First-principles data

Sn2SiGeO8 in Pmmm | LDA (remark: doubtful: it includes the strain energy of another functional's geometry) | ΔEf: -2.14 eV/atom
rock-salt scandium nitride in #225, (001) facet, 20.3 Å film | PBE | E_vac − EF: 3.59 eV
rock-salt MgSe in Fm-3m | HSE06@PBE | theoretical VBM–CBM gap: 2.67 eV; vs observed: MgSe (zinc blende, F-43m): band gap = 4.05 eV (300 K)
WSiC2 in #156, B(Si) defect (site 2 of 2), 1 in 8 | PET-MAD-S 1.6 (machine-learned potential) | ΔE_sub: 1.52 eV